Calculated properties

When Ag2Se (space group Cmcm, no. 63) (on the lattice of Ag2S) is calculated with OFR2, the me* is 0.19 m₀. When unstrained Ag2Se (P212121) is measured, the electron mass is 0.19 m_e (in equilibrium with silver).
When BeCd3S4 (space group I-42m, no. 121) is calculated with HSE03, the me* is 0.21 m₀.